{"formula": "O4Sc3", "sg": "Pm-3m", "xc": "r²SCAN", "shear modulus of elasticity [GPa]": 122, "E [GPa]": 303}
{"formula": "AgGaP4SiSn", "sg": "Pc", "xc": "r²SCAN", "κ_L along the highest-κ direction at room temperature (r2SCAN, BTE) [W/(m·K)]": 13.70, "r2SCAN lattice thermal conductivity for 50 nm grains normalized to the bulk value at room temperature [%]": 18}